Calculated properties

[r2SCAN] Hf4ZnP (I422): states at Fermi level with spin-orbit coupling = 0.78 per eV per atom, cohesive energy with spin-orbit coupling = 5.49 eV/atom
[HSE06] AuAg₅Te₄ (C2/m): calculated band gap = 0.00 eV
[r2SCAN] Pt₄Cu₃YO₁₂ (Im3̄): magnetisation = 0.12 T, spin polarisation at Fermi level = -65 %
[r²SCAN+rVV10] HfP₂Se₆ (R3): electron mass (in the ab plane) = 1.4 m_e, electron mass (along c) = 3.5 m_e